Calculated properties

At the G0W0@ωB97X-D3(BJ)//ωB97X-D3(BJ) level, gaseous AsH2(OiPr) (name: isopropoxyarsine) (remark: not checked against measurements) shows an IE of occupied level 12, numbered from the top with degenerate levels merged of 20.5 eV, an IE of occupied level 13, numbered from the top with degenerate levels merged of 22.6 eV, an IE of occupied level 14, numbered from the top with degenerate levels merged of 24.7 eV and an IE of occupied level 15, numbered from the top with degenerate levels merged of 30.7 eV.